Computed values

At the r2SCAN level, a Zn atom (bonded to 4 O; 3.16 Å from the defect) at interstitial H (charge -1; as a hydroxyl; nearest metals Zn at 2.4 Å, Ga at 2.5 Å, Ga at 2.5 Å, In at 2.7 Å and Zn at 3.2 Å) in amorphous form of InGaZnO$_{4}$ (remark: such values missed their lab check; a learned potential made the glass; metals trap two of the electrons, and in HSE06 such forms are almost never as stable as charge +1; includes a lasting rearrangement of the glass) shows a quadrupole coupling C_Q of ⁶⁷Zn of -32.9 MHz and a field-gradient asymmetry η of 0.34.

At the r2SCAN+rVV10 level, one HCl molecule in densified vitreous SiO$_{2}$ (static geometry at the minimum-energy site of one simulation cell, centre 2.9 Å from the closest atom of the guest-free glass, closest contact H···O = 2.03 Å) (remark: the glass is a bond-switching model; for the intact gas, which may also react with the glass) shows a Bader charge of the molecule of 0.00 e, a bond length in the molecule of 1.289 Å, a largest displacement of an atom of the glass of 0.13 Å and a strain energy of the glass of 0.04 eV.